Ca3Hf5Zr2N10 (calcium hafnium zirconium nitride) (C2/m, #12), (100) facet by r²SCAN => work function 1.36 eV
alpha'-strontium orthosilicate (Pnma, #62), (001) facet by r²SCAN => surface energy σ 0.84 J/m²